Compound, Symmetry, Method, Remark, Electronic DOS in a window of about ±0.2 eV centered on the Fermi energy [states/eV per atom], Mean Fermi speed [10⁵ m/s], Directionally averaged bare plasma frequency [eV], Mean ρ0 × λ over crystal directions [10⁻¹⁶ Ω m²]
intermetallic HfPt, "P2₁/m, No. 11", DFT-PBEsol, doubtful: it relaxed to a cell whose proportions differ from the given one's by over 8%, 0.466, 4.074, 4.007, 16.89